DFT results

At the r2SCAN level, ordered ZnSn0.5Si0.5N2 (Pmn2_1, #31) shows a na of 2.381, an index of refraction for b-polarized light of 2.329 and a refractive index for polarisation parallel to the c-axis of 2.397.
At the HSE06 + SOC level, valence-band holes in Mg7Si8O24 (C2/m, #12) (remark: The holes are so heavy that they may hop rather than move in bands, which the calculation assumes) shows an absolute Seebeck coefficient S(T = 300 K) at doping level N = 1e+18 cm⁻³ of 724 uV/K, an absolute Seebeck coefficient S(T = 300 K) at doping level N = 1e+19 cm⁻³ of 525 uV/K, an absolute Seebeck coefficient S(T = 300 K) at doping level N = 1e+20 cm⁻³ of 325 uV/K and an absolute Seebeck coefficient S(T = 300 K) at doping level N = 1e+21 cm⁻³ of 107 uV/K.
According to HSE06 + SOC, valence-band holes in PtPd2ZnO6 (Cmmm, #65) has an absolute Seebeck coefficient S(T = 600 K) at doping level N = 1e+18 cm⁻³ of 62 uV/K, an absolute Seebeck coefficient S(T = 600 K) at doping level N = 1e+19 cm⁻³ of 125 uV/K, an absolute Seebeck coefficient S(T = 600 K) at doping level N = 1e+20 cm⁻³ of 240 uV/K and an absolute Seebeck coefficient S(T = 600 K) at doping level N = 1e+21 cm⁻³ of 93 uV/K.
At the r2SCAN+rVV10 level, InTeO3F (P2_1/c, #14) (at 300 kelvin) shows an intragrain lattice thermal conductivity along a for a grain size of 100 nm of 1.1 W/(m K), a κL along b in a single 100 nm grain of 3.2 W/(m K) and a lattice thermal conductivity along the c axis within a single 100 nm grain of 2.9 W/(m K).
According to r2SCAN+rVV10, ZrNBr (R-3m) has a r.m.s. amplitude of thermal vibration of Zr along the c-axis at T = 298 K of 0.074 Å, a 298 K rms displacement ⟨u_⊥c²⟩^(1/2) of zirconium atoms of 0.063 Å, a r.m.s. amplitude of thermal vibration of N along the c-axis at T = 298 K of 0.080 Å, a 298 K rms displacement ⟨u_⊥c²⟩^(1/2) of nitrogen atoms of 0.072 Å, a r.m.s. amplitude of thermal vibration of Br along the c-axis at T = 298 K of 0.086 Å and a 298 K rms displacement ⟨u_⊥c²⟩^(1/2) of bromine atoms of 0.091 Å.
According to r2SCAN+rVV10, Zn2MgTe3 (Cc, #9) (at 300 kelvin) has a heat-carrier mean free path (median) of 360 nm, a median vg (heat carriers) of 2.0 km s⁻¹ and a median τph (heat carriers) of 190 ps.
According to r2SCAN and HSE06, CuAgF6 (P312, #149) (remark: signs depend on the cell's orientation) has a piezoelectric stress constant (e14) of -0.01 C/m2 and a piezoelectric stress constant (e22) of -0.05 C/m2.
According to HSE06 + SOC, CB electrons in Ti2GeO6 (P4_2/mnm, #136) has an absolute Seebeck coefficient S(T = 900 K) at doping level N = 1e+18 cm⁻³ of -705 uV/K, an absolute Seebeck coefficient S(T = 900 K) at doping level N = 1e+19 cm⁻³ of -507 uV/K, an absolute Seebeck coefficient S(T = 900 K) at doping level N = 1e+20 cm⁻³ of -311 uV/K and an absolute Seebeck coefficient S(T = 900 K) at doping level N = 1e+21 cm⁻³ of -132 uV/K.
According to HSE06, RbFeSe2O8 (P321, #150) has a high-frequency relative permittivity of 2.91, a RI of 1.71, a linear birefringence of 0.052, a sub-gap reflectivity R of 0.068 and an αe of 17.9 Å³ per formula unit.
At the HSE06 + SOC level, electrons in Sr3Y(BO3)3 (R-3) shows an absolute Seebeck coefficient S(T = 300 K) at doping level N = 1e+18 cm⁻³ of -409 uV/K, an absolute Seebeck coefficient S(T = 300 K) at doping level N = 1e+19 cm⁻³ of -218 uV/K and an absolute Seebeck coefficient S(T = 300 K) at doping level N = 1e+20 cm⁻³ of -71 uV/K.
According to r2SCAN, Zn3CrN4 (Pmn21) (remark: signs depend on the cell's orientation) has a piezoelectric strain constant d15 of 2.5 pC/N, a piezoelectric strain constant d24 of 7.1 pC/N, a piezoelectric strain constant d31 of 2.7 pC/N, a piezoelectric strain constant d32 of 1.4 pC/N and a piezoelectric strain constant d33 of -3.7 pC/N.
According to r2SCAN, L21 InZrCu2 has a dω/dP of the highest-frequency phonon of 3.0 cm-1/GPa, a mode gamma of the highest-energy phonon of 2.04, a lowest mode gamma of vibrations at 50 cm-1 or higher of 2.0 and a K0 of 130 GPa.
According to r2SCAN+U, VYO3 (C2/c, #15) has a distance to the convex hull of 50 meV per atom and a volumetric mass density of 5.46 g cm⁻³.
At the r2SCAN + SOC level, NbP2 (C2/m, #12) (remark: The undoped crystal's own electrons and holes change the coefficient by 10 μV/K or more up to 10²⁰ per cm³ at 300 K, up to 10²¹ at 600 K and up to 10²¹ at 900 K, and the second set's often at heavier doping and lower temperature too. Those values, of which some even have their sign reversed, hang on the overlap, and on giving electrons and holes the same relaxation time. r2SCAN can close a real gap. HSE06 gives these bands no gap) shows a S (undoped, highest-σ direction, 300 K) of -2 uV/K, a S (undoped, highest-σ direction, 600 K) of -24 uV/K, a S (undoped, highest-σ direction, 900 K) of -42 uV/K, an undoped Seebeck coefficient along the second-best conducting direction at 300 K of 63 uV/K, an undoped Seebeck coefficient along the second-best conducting direction at 600 K of 53 uV/K and an undoped Seebeck coefficient along the second-best conducting direction at 900 K of 29 uV/K.
According to r2SCAN, C15 Cr2Nb (at 300 kelvin) (remark: metallic, and in good metals electrons carry most of the heat; the lattice part leaves out scattering by electrons, so may be too high) has a Wiedemann–Franz electronic thermal conductivity at 300 K of 13 W/(m K), a lattice thermal conductivity of 41 W/(m K), a kL (no isotope scattering) of 42 W/(m K), a polycrystalline lattice thermal conductivity (100 nm grain size) of 23 W/(m K), a thermal diffusivity of the lattice of 15 mm²/s, a CV/V of 2.74 MJ/(m³ K) and an anharmonic phonon line width in % of frequency (heat-capacity-weighted average) of 0.23.
At the r2SCAN+rVV10 and r2SCAN level, C4H6ClLiN2 (Pca2_1, #29) shows a wavenumber ν̃ of the most intense IR line of 2326 1/cm, an integrated IR intensity (strongest peak) of 227 km/mol, a sum of IR intensities of 1798 km/mol and a maximum polar-mode LO frequency ωLO of 3127 1/cm.
According to HSE06 + SOC, arsenopyrite-type RhP2 (P2_1/c, #14) has an undoped electrical conductivity over relaxation time along the best-conducting direction at 600 K of 0.0079 ×10¹⁸ per Ω m s, an undoped electrical conductivity over relaxation time along the best-conducting direction at 900 K of 0.21 ×10¹⁸ per Ω m s, a relaxation-time-normalized conductivity at 600 K (undoped, second-highest principal value) of 0.0060 ×10¹⁸ per Ω m s, a relaxation-time-normalized conductivity at 900 K (undoped, second-highest principal value) of 0.15 ×10¹⁸ per Ω m s, an undoped electrical conductivity normalised by relaxation time τ (third principal axis, 600 K) of 0.0047 ×10¹⁸ per Ω m s and an undoped electrical conductivity normalised by relaxation time τ (third principal axis, 900 K) of 0.14 ×10¹⁸ per Ω m s.
At the r2SCAN level, TiCaTeO6 (P312, #149) (remark: signs depend on the cell's orientation) shows a NLO coefficient d22 of 3.35 pm/V.
At the r2SCAN level, Cu2TeS3 (Cc, #9) shows a wavenumber ν̃ of the most intense IR line of 210 1/cm, an integrated IR intensity (strongest peak) of 227 km/mol, a sum of IR intensities of 1069 km/mol and a maximum polar-mode LO frequency ωLO of 339 1/cm.
At the r2SCAN level, InGeSbO6 (P4_2nm, #102) shows a one-dimensional rms displacement of In atoms at 298 K of 0.060 Å, a one-dimensional rms displacement of Ge atoms at 298 K of 0.055 Å, a one-dimensional rms displacement of Sb atoms at 298 K of 0.050 Å and a one-dimensional rms displacement of O atoms at 298 K of 0.072 Å.
According to r2SCAN, CeRuSiH (P4/nmm) has an atomic volume of 16 Å³ per atom.
According to HSE06 + SOC, ordered GeTe0.25Se0.75 (Pmn2_1, #31) has an a-axis electrical conductivity per relaxation time σ/τ of the undoped material at 600 K of 0.0070 ×10¹⁸ per Ω m s, an a-axis electrical conductivity per relaxation time σ/τ of the undoped material at 900 K of 0.18 ×10¹⁸ per Ω m s, a σbb/τ at zero doping and T = 600 K of 0.0043 ×10¹⁸ per Ω m s, a σbb/τ at zero doping and T = 900 K of 0.11 ×10¹⁸ per Ω m s, a ratio of c-axis electrical conductivity to relaxation time at 600 K without doping of 0.0017 ×10¹⁸ per Ω m s and a ratio of c-axis electrical conductivity to relaxation time at 900 K without doping of 0.052 ×10¹⁸ per Ω m s.
At the r2SCAN+rVV10 level, Al2Mg2Se4S (P-3m1, #164) (at 300 kelvin) shows a heat-carrier mean free path (median) of 23 nm, a median vg (heat carriers) of 2.4 km s⁻¹ and a median τph (heat carriers) of 9.4 ps.
According to HSE06, BaLi2SiO4 (P6_3cm, #185) has a high-frequency relative permittivity of 2.83, a RI of 1.68, a linear birefringence of 0.002, a sub-gap reflectivity R of 0.065 and an αe of 9.07 Å³ per formula unit.
At the r2SCAN level, Ba3Hf2O5S2 (I4/mmm) (at 600 K) shows a lattice thermal conductivity κL in the a direction of 3.0 W/(m K), a lattice thermal conductivity along [010] of 3.0 W/(m K) and a lattice thermal conductivity along the c axis of 1.4 W/(m K).
According to r2SCAN, Mo2Hg2O7 (P-1, #2) (at 300 kelvin) has a phonon frequency at 50% of cumulative κ_lat (grain size 100 nm) of 58 1/cm and a phonon frequency at 90% of cumulative κ_lat (grain size 100 nm) of 606 1/cm.
According to r2SCAN, Bi2YbO4I (P4/mmm, #123) (at 600 kelvin) has a phonon frequency at 50% of cumulative κ_lat (grain size 100 nm) of 72 1/cm and a phonon frequency at 90% of cumulative κ_lat (grain size 100 nm) of 319 1/cm.
At the HSE06 + SOC level, valence-band holes in Ta3SBr7 (Cm, #8) (remark: The holes are so heavy that they may hop rather than move in bands, which the calculation assumes) shows an absolute Seebeck coefficient S(T = 600 K) at doping level N = 1e+18 cm⁻³ of 781 uV/K, an absolute Seebeck coefficient S(T = 600 K) at doping level N = 1e+19 cm⁻³ of 583 uV/K, an absolute Seebeck coefficient S(T = 600 K) at doping level N = 1e+20 cm⁻³ of 384 uV/K and an absolute Seebeck coefficient S(T = 600 K) at doping level N = 1e+21 cm⁻³ of 180 uV/K.
According to HSE06 + SOC, holes in Mg6SnO8 (Fm-3m) has an absolute Seebeck coefficient S(T = 600 K) at doping level N = 1e+18 cm⁻³ of 802 uV/K, an absolute Seebeck coefficient S(T = 600 K) at doping level N = 1e+19 cm⁻³ of 604 uV/K, an absolute Seebeck coefficient S(T = 600 K) at doping level N = 1e+20 cm⁻³ of 405 uV/K and an absolute Seebeck coefficient S(T = 600 K) at doping level N = 1e+21 cm⁻³ of 206 uV/K.
At the HSE06 + SOC level, electrons in Hf2FePdSb2 (I-42d) shows an absolute Seebeck coefficient S(T = 600 K) at doping level N = 1e+18 cm⁻³ of -628 uV/K, an absolute Seebeck coefficient S(T = 600 K) at doping level N = 1e+19 cm⁻³ of -430 uV/K, an absolute Seebeck coefficient S(T = 600 K) at doping level N = 1e+20 cm⁻³ of -241 uV/K and an absolute Seebeck coefficient S(T = 600 K) at doping level N = 1e+21 cm⁻³ of -105 uV/K.
According to r2SCAN+U, MnMg2Ba2F10 (C2/m, #12) (remark: has imaginary modes; without LO-TO splitting) has a highest optical phonon frequency at Γ of 524 1/cm.
According to r2SCAN + SOC, valence-band holes in CaO2 (C2/c, #15) has an absolute Seebeck coefficient S(T = 900 K) at doping level N = 1e+18 cm⁻³ of 871 uV/K, an absolute Seebeck coefficient S(T = 900 K) at doping level N = 1e+19 cm⁻³ of 672 uV/K, an absolute Seebeck coefficient S(T = 900 K) at doping level N = 1e+20 cm⁻³ of 474 uV/K and an absolute Seebeck coefficient S(T = 900 K) at doping level N = 1e+21 cm⁻³ of 278 uV/K.